First-principles data

Task: estimate the r2SCAN molecular dynamics result for one impact of a neutral 50 eV Ar atom on restructured amorphous Si3N4 with fluorine and NH (incidence at 30° to the normal, projectile path 0.63 Å from N 1.0 Å under the surface top and 1.27 Å from H 0.8 Å under the surface top, 0 K slab, depths from the highest atom of the host, negative above it) (remark: one trajectory, not a mean; a learned potential made the glass).
Answer: projectile nearest-neighbour distance after 24.2 fs 1.56 angstrom, projectile nearest-neighbour distance after 28 fs 1.77 angstrom, projectile nearest-neighbour distance after 51.1 fs 2.44 angstrom, projectile nearest-neighbour distance after 89.9 fs 2.46 angstrom, projectile nearest-neighbour distance after 110.1 fs 2.59 angstrom and projectile nearest-neighbour distance after 146.5 fs 3.29 angstrom